Simulation summary

Calculations on monoclinic Cs$_2$KO$_4$Rb (space group C2) (gap: HSE06, wavelength: 589, thickness: 500) with r2SCAN with independent particles and HSE06's gap, where absorption reaches 1 per μm yield a photon energy at which the absorption coefficient reaches 1 μm⁻¹ of 3.70 eV.
Calculations on triclinic Br$_4$ClSb (space group P$\bar{1}$) (gap: HSE06, wavelength: 589, thickness: 500) with r2SCAN+D4 with independent particles and HSE06's gap, where absorption reaches 1 per μm (remark: by direct transitions alone, 0.09 eV above the indirect gap) yield a photon energy at which the absorption coefficient reaches 1 μm⁻¹ of 1.96 eV.
Calculations on monoclinic Cd$_3$CsLiO$_4$ (space group Cm) (gap: HSE06, wavelength: 450, thickness: 500) with r2SCAN with independent particles and HSE06's gap, where absorption reaches 1 per μm yield a photon energy at which the absorption coefficient reaches 1 μm⁻¹ of 1.85 eV.
Calculations on V2SiO4 (space group Fd-3m) (gap: HSE06, wavelength: 589, thickness: 500) with r2SCAN+U with independent particles and HSE06's gap, where absorption reaches 1 per μm yield a photon energy at which the absorption coefficient reaches 1 μm⁻¹ of 3.11 eV.
With r2SCAN with independent particles and HSE06's gap, where absorption reaches 1 per μm, we obtain for wurtzite MgS (space group P6$_3$mc) (gap: HSE06, wavelength: 589, thickness: 500) a photon energy at which the absorption coefficient reaches 1 μm⁻¹ of 4.62 eV.
Calculations on hexagonal ordered Na$_{2.5}$Li$_{0.5}$Sb (space group P$\bar{6}$m2) (gap: HSE06, wavelength: 808, thickness: 500) with r2SCAN with independent particles and HSE06's gap, where absorption reaches 1 per μm yield a photon energy at which the absorption coefficient reaches 1 μm⁻¹ of 1.27 eV.
With r2SCAN+rVV10 with independent particles and HSE06's gap, where absorption reaches 1 per μm, we obtain for monoclinic AuBr$_4$Rb (space group P2$_1$/c) (gap: HSE06, wavelength: 589, thickness: 500) (remark: by direct transitions alone, 0.12 eV above the indirect gap) a photon energy at which the absorption coefficient reaches 1 μm⁻¹ of 2.55 eV.
Calculations on monoclinic Li$_2$S$_4$SiZn (space group Pc) (gap: HSE06, wavelength: 1030, thickness: 500) with r2SCAN+rVV10 with independent particles and HSE06's gap, where absorption reaches 1 per μm yield a photon energy at which the absorption coefficient reaches 1 μm⁻¹ of 5.04 eV.
Calculations on PbF4 (space group I41/amd) (gap: HSE06, wavelength: 589, thickness: 500) with r2SCAN+rVV10 with independent particles and HSE06's gap, where absorption reaches 1 per μm yield a photon energy at which the absorption coefficient reaches 1 μm⁻¹ of 3.58 eV.
With r2SCAN with independent particles and HSE06's gap, where absorption reaches 1 per μm, we obtain for rhombohedral F$_6$HgTl$_2$Zn (space group R$\bar{3}$) (gap: HSE06, wavelength: 589, thickness: 500) a photon energy at which the absorption coefficient reaches 1 μm⁻¹ of 4.79 eV.
With r2SCAN with independent particles and G0W0's gap, where absorption reaches 1 per μm, we obtain for tetragonal GeP$_4$Sr$_2$ (space group I$\bar{4}$2d) (gap: G0W0, wavelength: 808, thickness: 500) (remark: 0.46 eV above the gap) a photon energy at which the absorption coefficient reaches 1 μm⁻¹ of 1.92 eV.
With r2SCAN+rVV10 with independent particles and HSE06's gap, where absorption reaches 1 per μm, we obtain for monoclinic Ag$_4$AsClO$_4$ (space group P2$_1$) (gap: HSE06, wavelength: 589, thickness: 500) (remark: by direct transitions alone, 0.32 eV above the indirect gap) a photon energy at which the absorption coefficient reaches 1 μm⁻¹ of 1.99 eV.
With r2SCAN+rVV10 with independent particles and HSE06's gap, where absorption reaches 1 per μm, we obtain for cubic S$_4$TaTl$_3$ (space group I$\bar{4}$3m) (gap: HSE06, wavelength: 589, thickness: 500) (remark: by direct transitions alone, 0.20 eV above the indirect gap) a photon energy at which the absorption coefficient reaches 1 μm⁻¹ of 3.43 eV.
Calculations on CuNbO3 (space group C2/m) (gap: HSE06, wavelength: 589, thickness: 500) with r2SCAN with independent particles and HSE06's gap, where absorption reaches 1 per μm (remark: by direct transitions alone, 0.04 eV above the indirect gap) yield a photon energy at which the absorption coefficient reaches 1 μm⁻¹ of 2.25 eV.
With r2SCAN+rVV10 with independent particles and HSE06's gap, where absorption reaches 1 per μm, we obtain for rhombohedral AcAlF$_6$ (space group R$\bar{3}$m) (gap: HSE06, wavelength: 150, thickness: 500) a photon energy at which the absorption coefficient reaches 1 μm⁻¹ of 10.53 eV.
With r2SCAN+rVV10 with independent particles and HSE06's gap, where absorption reaches 1 per μm, we obtain for orthorhombic GeH$_3$Rb (space group Pnma) (gap: HSE06, wavelength: 589, thickness: 500) a photon energy at which the absorption coefficient reaches 1 μm⁻¹ of 3.47 eV.
With r2SCAN with independent particles and HSE06's gap, where absorption reaches 1 per μm, we obtain for rhombohedral O$_3$Te (space group R$\bar{3}$c) (gap: HSE06, wavelength: 589, thickness: 500) (remark: 0.43 eV above the gap) a photon energy at which the absorption coefficient reaches 1 μm⁻¹ of 3.37 eV.
Calculations on orthorhombic CaH$_4$Na$_2$ (space group Cmmm) (gap: G0W0, wavelength: 589, thickness: 500) with r2SCAN with independent particles and G0W0's gap, where absorption reaches 1 per μm (remark: by direct transitions alone, 1.18 eV above the indirect gap) yield a photon energy at which the absorption coefficient reaches 1 μm⁻¹ of 4.98 eV.
With r2SCAN+D4 with independent particles and HSE06's gap, where absorption reaches 1 per μm, we obtain for triclinic ordered Se$_3$Br$_{1.5}$Cl$_{0.5}$ (space group P1) (gap: HSE06, wavelength: 589, thickness: 500) (remark: by direct transitions alone, 0.11 eV above the indirect gap) a photon energy at which the absorption coefficient reaches 1 μm⁻¹ of 1.72 eV.
Calculations on hexagonal H$_3$ScTe$_3$Y$_2$ (space group P$\bar{6}$2m) (gap: G0W0, wavelength: 480, thickness: 500) with r2SCAN+rVV10 with independent particles and G0W0's gap, where absorption reaches 1 per μm (remark: by direct transitions alone, 0.04 eV above the indirect gap) yield a photon energy at which the absorption coefficient reaches 1 μm⁻¹ of 2.20 eV.
With r2SCAN with independent particles and G0W0's gap, where absorption reaches 1 per μm, we obtain for Ca3P3N7 (space group P2/c) (gap: G0W0, wavelength: 589, thickness: 500) (remark: by direct transitions alone, 0.13 eV above the indirect gap) a photon energy at which the absorption coefficient reaches 1 μm⁻¹ of 5.60 eV.
Calculations on orthorhombic IrPS (space group Pca2$_1$) (gap: HSE06, wavelength: 589, thickness: 500) with r2SCAN+rVV10 with independent particles and HSE06's gap, where absorption reaches 1 per μm (remark: by direct transitions alone, 0.81 eV above the indirect gap) yield a photon energy at which the absorption coefficient reaches 1 μm⁻¹ of 3.34 eV.
Calculations on Bi2AlTe2Br5 (space group P-1) (gap: HSE06, wavelength: 589, thickness: 500) with r2SCAN+D4 with independent particles and HSE06's gap, where absorption reaches 1 per μm (remark: by direct transitions alone, 0.57 eV above the indirect gap) yield a photon energy at which the absorption coefficient reaches 1 μm⁻¹ of 2.04 eV.